Calculated properties

Crystal; Symmetry; Theory; Result
Fe2Ag3Br8; C2/m, monoclinic; HSE06 hybrid DFT; computed E_gap 0.8 eV
Pt6Zn8Al; R-3; r2SCAN meta-GGA; "partial DOS of Pt 5d states at E_F per eV and Pt atom 0.25; partial DOS of Zn 3d states at E_F per eV and Zn atom 0.012; partial DOS of Al 3p states at E_F per eV and Al atom 0.44"
MoTa12O33; C2, monoclinic; r2SCAN shifted to the HSE06 gap; "long-wavelength index of refraction 2.07; ε_∞ 4.30; n at 589 nm 2.13; Δn (long-wavelength limit) 0.066; birefringence at 589 nm 0.072; Abbe coefficient 27"
Cu3RbO2; P-3m1, trigonal; r2SCAN meta-GGA; K_0 21 GPa
VCr2O6; P4_2/mnm, tetragonal; r2SCAN+U; "C11 296 GPa; C12 216 GPa; C13 157 GPa; C33 489 GPa; C44 126 GPa; C66 234 GPa"
Sn2Sc4CN; P-3m1, trigonal; r2SCAN meta-GGA; "real part of the dielectric constant at a wavelength of 633 nm -1.4; ε_2 at 633 nm 18"
RaSrBiFeO6; F-43m; r2SCAN+U; E_form -2.1 eV/atom
CaMg5Rh6; Immm; r2SCAN meta-GGA; "reflectance at 450 nm 50 %; reflectance at 550 nm 55 %; reflectance at 633 nm 58 %; reflectance at 650 nm 58 %"
SnNi2Ba; Pmmn, orthorhombic; r2SCAN meta-GGA; volume 23 A^3/atom
ZrPtPb; F-43m; r2SCAN shifted to the HSE06 gap; "absorption coefficient at 589 nm from direct transitions 3.2 per μm; ideal solar cell efficiency for a 0.5 μm thick absorber with direct absorption only 9.6 %"
UPb2RbBr8; P2/m, monoclinic; r2SCAN+U; on-site magnetic moment m_U 2.77 Bohr magnetons
RhNi3Sc2; R-3m, rhombohedral; r2SCAN meta-GGA; "bare plasma frequency ω_pl 3.94 eV; rms electron group velocity at E_F 2.98 ×10⁵ m/s; figure of merit ρ_0λ 10.5 ×10⁻¹⁶ Ω m²; smallest intraband plasma frequency 3.92 eV; ħω_p (max) 3.97 eV; resistivity–mean free path product along the best axis 10.4 ×10⁻¹⁶ Ω m²"
V6O7F5; C2, monoclinic; r2SCAN+U; "average net Bader charge per V atom 2.04 e; average net Bader charge per O atom -1.20 e; average net Bader charge per F atom -0.78 e"
Ba3SrMo2O9; P-3m1; r2SCAN+U; ρ_calc 6.05 g cm⁻³
Ba2SrZn3; P4/mmm; r2SCAN meta-GGA; "⟨V_Bader⟩(Ba) 31.0 Å³; ⟨V_Bader⟩(Sr) 22.4 Å³; ⟨V_Bader⟩(Zn) 36.3 Å³"
Cu2Y5Te2; Cmce, orthorhombic; r2SCAN+rVV10; "magnetisation μ_0M 0.038 T; spin polarization P at the Fermi energy -22 %"
PdPt2Zn8; Immm; r2SCAN meta-GGA; "unscreened Drude plasma energy 6.18 eV; lowest principal unscreened plasma frequency 5.02 eV; ħω of the lowest plasmon 13.61 eV; localised surface plasmon Q factor (−ε_1/ε_2) for 633 nm light 1.0; α_s (opaque sample) 29 %; light transmittance τ_v of a 10 nm layer 32 %"
C8H4Cl12CuN6; P-1, triclinic; r2SCAN+rVV10; "number of electrons in occupied 3d states per Cu atom 9.3; band center ε_3d − E_VBM of occupied Cu states -2.71 eV; number of electrons in occupied 2p states per C atom 1.9; band center ε_2p − E_VBM of occupied C states -6.84 eV; number of electrons in occupied 2p states per N atom 3.8; band center ε_2p − E_VBM of occupied N states -4.78 eV"
Fe2Ni; Pnma; r2SCAN meta-GGA; computed E_gap 0.0 eV
In3Au8Ge2; C2/m, monoclinic; r2SCAN meta-GGA; "unscreened Drude plasma energy 4.92 eV; lowest principal unscreened plasma frequency 4.68 eV; ħω of the lowest plasmon 10.82 eV; localised surface plasmon Q factor (−ε_1/ε_2) for 633 nm light 0.86; α_s (opaque sample) 26 %; light transmittance τ_v of a 10 nm layer 21 %"
PuU3Rb4Te8; R-3m, rhombohedral; r2SCAN+rVV10; "U-projected spin moment magnitude from a calculation with spin-orbit coupling 2.63 Bohr magnetons; Pu-projected spin moment magnitude from a calculation with spin-orbit coupling 4.94 Bohr magnetons; net spin moment with SOC 13.54 μB per formula unit"
CaPd2Ag4; I4/mmm; r2SCAN meta-GGA; "principal EFG component V_zz at the Ca site 0.66 ×10²¹ V/m²; (V_xx − V_yy)/V_zz at the Ca site 0.00; Ca quadrupolar coupling constant C_Q (absolute value) 0.654 MHz; highest-frequency Ca NQR line 0.140 MHz; principal EFG component V_zz at the Pd site -3.73 ×10²¹ V/m²; (V_xx − V_yy)/V_zz at the Pd site 0.00"
V3SrO7; Pmmn, orthorhombic; r2SCAN+U; magnetization M 0.0 μB/atom
La6Sb3As2Se; C2/m, monoclinic; r2SCAN+rVV10; "principal EFG component V_zz at the As site -0.79 ×10²¹ V/m²; (V_xx − V_yy)/V_zz at the As site 0.53; As quadrupolar coupling constant C_Q (absolute value) 5.94 MHz; highest-frequency As NQR line 3.11 MHz; principal EFG component V_zz at the Se site -1.59 ×10²¹ V/m²; (V_xx − V_yy)/V_zz at the Se site 0.67"